Calculated properties

When Ca3In2Ga4 in P3m1 is calculated with r2SCAN, the shear modulus μ is 40.1 GPa, the elastic modulus is 95.2 GPa, the Poisson coefficient is 0.19, the density ρ is 5.03 g/cm^3, the bulk modulus is 49.7 GPa and the universal elastic anisotropy index is 0.35.

When Co2IrPd in P4/mmm is calculated with r2SCAN, the shear modulus μ is 102 GPa, the elastic modulus is 265 GPa, the Poisson coefficient is 0.30, the density ρ is 13.2 g/cm^3, the bulk modulus is 217 GPa and the universal elastic anisotropy index is 0.67.

When MgWRh2 in P4/mmm is calculated with r2SCAN, the shear modulus μ is 101 GPa, the elastic modulus is 255 GPa, the Poisson coefficient is 0.26, the density ρ is 11.7 g/cm^3, the bulk modulus is 177 GPa and the universal elastic anisotropy index is 0.58.

When C8H7CoN3OS2 in P-1 is calculated with r2SCAN+rVV10, the shear modulus μ is 6.0 GPa, the elastic modulus is 16.2 GPa, the Poisson coefficient is 0.34, the density ρ is 1.82 g/cm^3, the bulk modulus is 13.5 GPa and the universal elastic anisotropy index is 5.2.

We ran r2SCAN on RhCuZn2 in P4/mmm and found that its shear modulus μ is 71.5 GPa, its elastic modulus is 188 GPa, its Poisson coefficient is 0.31, its density ρ is 9.58 g/cm^3, its bulk modulus is 167 GPa and its universal elastic anisotropy index is 1.1.

We ran r2SCAN+U+rVV10 on MoC4O4F6 in P-1 and found that its shear modulus μ is 6.8 GPa, its elastic modulus is 17.6 GPa, its Poisson coefficient is 0.30, its density ρ is 2.82 g/cm^3, its bulk modulus is 13.7 GPa and its universal elastic anisotropy index is 3.3.

When C7H6NNaO3S2 in P2_12_12_1 is calculated with r2SCAN+rVV10, the shear modulus μ is 8.0 GPa, the elastic modulus is 20.3 GPa, the Poisson coefficient is 0.27, the density ρ is 1.77 g/cm^3, the bulk modulus is 14.1 GPa and the universal elastic anisotropy index is 0.98.

When InAlSnF6 in Cm is calculated with r2SCAN+rVV10, the shear modulus μ is 10.5 GPa, the elastic modulus is 27.9 GPa, the Poisson coefficient is 0.33, the density ρ is 4.61 g/cm^3, the bulk modulus is 21.9 GPa and the universal elastic anisotropy index is 6.7.

When Zr2PdSb3 in P-4m2 is calculated with r2SCAN, the shear modulus μ is 38.2 GPa, the elastic modulus is 102 GPa, the Poisson coefficient is 0.34, the density ρ is 8.04 g/cm^3, the bulk modulus is 106 GPa and the universal elastic anisotropy index is 1.4.

We ran r2SCAN+rVV10 on C7H8AuBrN2 in P-1 and found that its shear modulus μ is 6.6 GPa, its elastic modulus is 16.8 GPa, its Poisson coefficient is 0.27, its density ρ is 3.12 g/cm^3, its bulk modulus is 12.0 GPa and its universal elastic anisotropy index is 2.6.

We ran r2SCAN on Ba4Bi2O9 in P-1 and found that its shear modulus μ is 26.4 GPa, its elastic modulus is 70.5 GPa, its Poisson coefficient is 0.34, its density ρ is 7.02 g/cm^3, its bulk modulus is 63.7 GPa and its universal elastic anisotropy index is 2.1.

When CaScPt in P4/nmm is calculated with r2SCAN, the shear modulus μ is 13.9 GPa, the elastic modulus is 38.7 GPa, the Poisson coefficient is 0.39, the density ρ is 6.30 g/cm^3, the bulk modulus is 59.1 GPa and the universal elastic anisotropy index is 0.16.

When Cu2NiGe in I4/mmm is calculated with r2SCAN, the shear modulus μ is 49.1 GPa, the elastic modulus is 134 GPa, the Poisson coefficient is 0.37, the density ρ is 9.06 g/cm^3, the bulk modulus is 166 GPa and the universal elastic anisotropy index is 2.5.

We ran r2SCAN+U on BaCo(CO3)2 in P-1 and found that its shear modulus μ is 28.1 GPa, its elastic modulus is 75.3 GPa, its Poisson coefficient is 0.34, its density ρ is 4.22 g/cm^3, its bulk modulus is 69.1 GPa and its universal elastic anisotropy index is 3.2.

We ran r2SCAN on Cr8P5 in Amm2 and found that its shear modulus μ is 68.1 GPa, its elastic modulus is 162 GPa, its Poisson coefficient is 0.19, its density ρ is 5.35 g/cm^3, its bulk modulus is 86.3 GPa and its universal elastic anisotropy index is 0.16.

We ran r2SCAN on ZrAgInGa in Pmmm and found that its shear modulus μ is 52.9 GPa, its elastic modulus is 136 GPa, its Poisson coefficient is 0.28, its density ρ is 8.31 g/cm^3, its bulk modulus is 104 GPa and its universal elastic anisotropy index is 0.19.

We ran r2SCAN on Zn2VN3 in Cmc2_1 and found that its shear modulus μ is 67.1 GPa, its elastic modulus is 178 GPa, its Poisson coefficient is 0.33, its density ρ is 5.40 g/cm^3, its bulk modulus is 170 GPa and its universal elastic anisotropy index is 0.07.

When HfCu4In in F-43m is calculated with r2SCAN, the shear modulus μ is 46.7 GPa, the elastic modulus is 126 GPa, the Poisson coefficient is 0.36, the density ρ is 10.5 g/cm^3, the bulk modulus is 145 GPa and the universal elastic anisotropy index is 1.9.

We ran r2SCAN on ZrTiW in Imma and found that its shear modulus μ is 35.5 GPa, its elastic modulus is 99.0 GPa, its Poisson coefficient is 0.39, its density ρ is 9.61 g/cm^3, its bulk modulus is 154 GPa and its universal elastic anisotropy index is 1.5.

We ran r2SCAN on Ca2Ag4Zn3Al in P-4m2 and found that its shear modulus μ is 10.6 GPa, its elastic modulus is 30.1 GPa, its Poisson coefficient is 0.42, its density ρ is 6.02 g/cm^3, its bulk modulus is 63.4 GPa and its universal elastic anisotropy index is 13.

When YCo2P2 in P4/nmm is calculated with r2SCAN, the shear modulus μ is 90.2 GPa, the elastic modulus is 229 GPa, the Poisson coefficient is 0.27, the density ρ is 6.50 g/cm^3, the bulk modulus is 166 GPa and the universal elastic anisotropy index is 0.17.

When YZnAsS in R-3m is calculated with r2SCAN, the shear modulus μ is 25.2 GPa, the elastic modulus is 67.4 GPa, the Poisson coefficient is 0.34, the density ρ is 4.93 g/cm^3, the bulk modulus is 68.5 GPa and the universal elastic anisotropy index is 0.78.

We ran r2SCAN on SrCa5Au6 in Cmmm and found that its shear modulus μ is 21.2 GPa, its elastic modulus is 56.2 GPa, its Poisson coefficient is 0.32, its density ρ is 8.43 g/cm^3, its bulk modulus is 53.2 GPa and its universal elastic anisotropy index is 0.03.

We ran r2SCAN+rVV10 on Cu3MnTe4 in P-43m and found that its shear modulus μ is 15.1 GPa, its elastic modulus is 40.2 GPa, its Poisson coefficient is 0.33, its density ρ is 6.59 g/cm^3, its bulk modulus is 39.9 GPa and its universal elastic anisotropy index is 0.38.

We ran r2SCAN+rVV10 on MoTeSe in R3m and found that its shear modulus μ is 31.6 GPa, its elastic modulus is 76.7 GPa, its Poisson coefficient is 0.22, its density ρ is 7.29 g/cm^3, its bulk modulus is 36.0 GPa and its universal elastic anisotropy index is 2.9.

When SrPd4AlSn2 in R-3m is calculated with r2SCAN, the shear modulus μ is 29.1 GPa, the elastic modulus is 77.9 GPa, the Poisson coefficient is 0.34, the density ρ is 8.04 g/cm^3, the bulk modulus is 72.0 GPa and the universal elastic anisotropy index is 0.50.

When ZrCuSiAs in P4/nmm is calculated with r2SCAN, the shear modulus μ is 82.7 GPa, the elastic modulus is 205 GPa, the Poisson coefficient is 0.24, the density ρ is 6.62 g/cm^3, the bulk modulus is 132 GPa and the universal elastic anisotropy index is 0.20.

We ran r2SCAN on NaOH in Pbcm and found that its shear modulus μ is 26.5 GPa, its elastic modulus is 66.1 GPa, its Poisson coefficient is 0.25, its density ρ is 2.34 g/cm^3, its bulk modulus is 43.5 GPa and its universal elastic anisotropy index is 0.92. Experimentally, NaOH (Cmcm) has a density of 2.03 g/cm³.

We ran r2SCAN on CuSe in F-43m and found that its shear modulus μ is 11.8 GPa, its elastic modulus is 33.7 GPa, its Poisson coefficient is 0.43, its density ρ is 5.88 g/cm^3, its bulk modulus is 77.7 GPa and its universal elastic anisotropy index is 1.7. Experiment gives CuSe (klockmannite, P63/mmc) a density of 5.99 g/cm³ (natural mineral).

We ran r2SCAN on LiBaZr2F11 in I4/m and found that its shear modulus μ is 32.4 GPa, its elastic modulus is 83.3 GPa, its Poisson coefficient is 0.29, its density ρ is 4.72 g/cm^3, its bulk modulus is 65.4 GPa and its universal elastic anisotropy index is 1.5.

We ran r2SCAN+rVV10 on AgCuGa2Te2Se2 in C2 and found that its shear modulus μ is 22.3 GPa, its elastic modulus is 59.3 GPa, its Poisson coefficient is 0.33, its density ρ is 5.86 g/cm^3, its bulk modulus is 58.9 GPa and its universal elastic anisotropy index is 0.75.

When Sr3MgSi2O8 in P-3m1 is calculated with r2SCAN, the shear modulus μ is 69.9 GPa, the elastic modulus is 173 GPa, the Poisson coefficient is 0.24, the density ρ is 4.40 g/cm^3, the bulk modulus is 110 GPa and the universal elastic anisotropy index is 0.35.